Simulation summary

| formula | symmetry | theory | remark | result |
|---|---|---|---|---|
| Ca2 Mn1 O6 Sb1 | P21/c | PBE | - | heat of formation -2.16 eV atom⁻¹ |
| Al1 Mn1 Pt2 | Fm-3m | r2SCAN | the magnetic order is undecided | magnetization M 0.00 μ_B/atom |
| InVF3 | R-3 | r2SCAN | - | calculated electronic band gap 0.54 eV |
| Hf1 N1 O2 Y1 | Pna21 | r2SCAN | - | volume per atom 12.8 Å^3/atom |
| C5 La2 Na4 O15 | Cmc21 | HSE06 | - | magnetization M 0.00 μ_B/atom |
| Ba2TaWO6 | Fm-3m | r2SCAN | - | volume per atom 13.6 Å^3/atom |
| Co1 Ga1 Mn4 | Imm2 | r2SCAN | - | volume per atom 13.5 Å^3/atom |
| Na2CoO3 | Cmcm | r2SCAN | - | heat of formation -1.40 eV atom⁻¹ |
| Cl6 Cr1 Rb2 V1 | I4/mmm | r2SCAN+rVV10 | - | largest atomic magnetic moment 3.40 μ_B; volume magnetization μ0M 0.00 T; energy of the lowest non-ferromagnetic order relative to the ferromagnetic state -39.8 meV per magnetic atom |
| GaVO3 | R-3 | r2SCAN+rVV10 | - | magnetization M 0.00 μ_B/atom |
| Ag1 As2 Cr1 K4 | Pmma | r2SCAN | - | theoretical density 3.22 g/cc; decomposition energy ΔEd (compound minus competing phases) 48 meV/atom; atomisation energy per atom 2.33 eV atom⁻¹ |
| AlReO4 | P2/c | r2SCAN | - | magnetization M 0.00 μ_B/atom |